PBE0-D3(BJ)/SMD//B3LYP-D4 gives Si–Si oxidation by HO2⁻(aq) in silicon modeled as the Si(SiH3)F2-SiH3 cluster (microsolvated with 1 extra H2O, 1 mol·L⁻¹ etchant, oxidation in several steps) (remark: this method missed its lab check; the change with temperature is unreliable; with so few waters the barrier may be far off) a per-bond log10 TST rate (rate in s⁻¹) for 1 M etchant at T = 80 °C of 7.7.
ωB97M-V/C-PCM//B3LYP-D4 predicts that the aqueous oxidation of the Ge-Ge bond of GeH2(GeH3)-GeH3 (a cluster model of germanium) by Br2 (3 further explicit waters, etchant at 1 mol/L, one-step oxidation) (remark: this method missed its lab check; the change with temperature is unreliable; ωB97M-V's barriers for Ge and SiGe are far above those from measured etch rates) has a per-bond log10 TST rate (rate in s⁻¹) for 1 M etchant at T = 80 °C of -7.9.
ωB97M-V/C-PCM//B3LYP-D4 gives the aqueous cleavage of the Si-O bond of SiF3-OAl(OH)2(H2O) (a cluster model of a silicate of Al) by water (3 further explicit waters, in pure water, associative path) (remark: this method missed its lab check; the change with temperature is unreliable; the metal has fewer neighbors than in many solids, so may react far more easily than its film; the metal may hold too few waters; forms with a further bridge, which can be much lower, were left out) a log₁₀(k_TST/s⁻¹) per bond (pure H₂O, 80 °C) of 7.1 and a log₁₀(k_TST/s⁻¹) per bond (pure H₂O, 160 °C) of 7.7.
PBE0-D3(BJ)/SMD//B3LYP-D4 predicts that HCl-mediated Ge–O bond scission in the GeO2 model cluster Ge(OGeH3)2(OH)-OGeH3 in water (associative route in 1 M pre-associated etchant with 3 extra explicit solvent waters) (remark: this method missed its lab check; the change with temperature is unreliable) has a base-10 logarithm of the per-bond Eyring rate in s⁻¹ at 80 °C and a pre-associated etchant concentration of 1 mol L⁻¹ of 6.9.